GGA-PBEsol predicts that N at the Mo(110)/Ru(0001) coincidence interface (area per solute 1.05 nm², surface cell ratio 15:16, relative rotation 24.7°, residual Ru strain 3% / 0.9%) (remark: not checked against measurements; an idealized interface, with no sites tried inside the Ru) has a segregation energy from an interstitial site in bulk Mo (negative if bound) (most stable site) of -0.83 eV.
detailed balance with unit sticking on RPBE//rev-vdW-DF2 gives AlF on the Al/Ir-terminated (110) surface of IrAl (remark: the same calculation in rev-vdW-DF2 missed its lab check on binding energies) a log10 of the desorption rate constant in s⁻¹ (200 °C) of -14.2, a log10 of the desorption rate constant in s⁻¹ (300 °C) of -9.0 and a log10 of the desorption rate constant in s⁻¹ (400 °C) of -5.3.